Computed values

1. SnTiS$_{4}$ (P3m1): LDA (remark: doubtful: the gap is so narrow that the bands may be inverted) electron effective mass 0.69 mₑ
2. Sr$_{2}$ZrTiO$_{6}$ (Pmm2): PBEsol (remark: doubtful) electron effective mass 0.85 mₑ
3. Sb4S2TeSeI4 (Pm), sheared by +2.4% between the [010] and [100] axes: PBE+D3(BJ) electron effective mass 0.31 mₑ
4. Li$_{2}$TaNbO$_{6}$ (R$\bar{3}$), at 3 GPa: PBEsol electron effective mass 0.61 mₑ
5. PbBiFeTiO$_{6}$ (Imm2), -1% biaxial strain in the (100) plane: r²SCAN electron effective mass 1.64 mₑ
6. Ga$_{2}$AlBN$_{4}$ (Pm), -2% biaxial strain in the (001) plane: PBE electron effective mass 0.36 mₑ
7. Ge$_{3}$Si$_{3}$N$_{8}$ (R3), +2% biaxial strain in the (10-10) plane: PBEsol electron effective mass 0.33 mₑ
8. half-Heusler VFeSb: LDA (VWN) (remark: doubtful: the gap is so narrow that the bands may be inverted) electron effective mass 0.51 mₑ
9. Zr$_{3}$Si$_{3}$N$_{8}$ (Pm): GLLB-SC (remark: doubtful) electron effective mass 1.43 mₑ
10. YGa$_{2}$AlN$_{4}$ (Pm): PBEsol electron effective mass 0.19 mₑ
11. In$_{2}$SiGeO$_{7}$ (Cm): PBEsol electron effective mass 0.29 mₑ
12. Pb8SeTe7 (C2/m), -1.6% uniaxial strain along [010]: PBE electron effective mass 0.13 mₑ
13. GeSi$_{2}$N$_{4}$ (Pm), +3% biaxial strain in the (001) plane: GFN1-xTB (tight binding) electron effective mass 0.79 mₑ
14. Al3As2Sb (P3m1): PBE electron effective mass 0.09 mₑ
15. SnCdO$_{2}$ (Cm): r²SCAN electron effective mass 0.19 mₑ
16. CdSiO3 (R32): PBE electron effective mass 0.27 mₑ
17. Sr$_{2}$HfTiO$_{6}$ (Pmm2), +1.5% biaxial strain in the (001) plane: r²SCAN (remark: doubtful) electron effective mass 1.17 mₑ
18. RbPbI$_{2}$Br (Pmmm), at 8 GPa: PBEsol electron effective mass 0.22 mₑ
19. Hg$_{2}$Zn$_{6}$S$_{7}$Se (P3m1): PBE+U electron effective mass 0.13 mₑ
20. indium monosulfide, two-dimensional structure, -1.6% uniaxial strain in its plane, at right angles to a shortest lattice vector: r²SCAN+D4 electron effective mass 0.26 mₑ
21. Ba$_{2}$ZrSnO$_{6}$ (P4/mmm): optB88-vdW electron effective mass 0.30 mₑ
22. calcium thioaluminate (Fd$\bar{3}$m): PBEsol electron effective mass 0.51 mₑ
23. scandium aluminate (Pm$\bar{3}$m): PBEsol electron effective mass 0.59 mₑ
24. Mg$_{4}$As$_{2}$O$_{9}$ (P$\bar{3}$), at 6 GPa: PBE electron effective mass 0.39 mₑ
25. HfSnO$_{4}$ (P4/mmm): r²SCAN electron effective mass 0.26 mₑ
26. Pb$_{4}$SnS$_{3}$Se$_{2}$ (I4mm): LAK electron effective mass 0.22 mₑ
27. HgZnS$_{2}$ (Cm), +1.6% biaxial strain in the (001) plane: r²SCAN electron effective mass 0.11 mₑ
28. GeSi$_{2}$O$_{6}$ (C2), +0.5% biaxial strain in the (100) plane: LDA electron effective mass 0.55 mₑ
29. tantalum pentoxide (Pmmn), -1.5% biaxial strain in the (100) plane, other dimensions held: PBE electron effective mass 0.42 mₑ
30. rubidium hydroxide (P2$_{1}$/m), -0.75% biaxial strain in the (010) plane: PBEsol electron effective mass 0.42 mₑ
31. Mg2TiGeO6 (R3): PBE+U electron effective mass 1.44 mₑ
32. GaAlN2 (P3m1): PBE electron effective mass 0.23 mₑ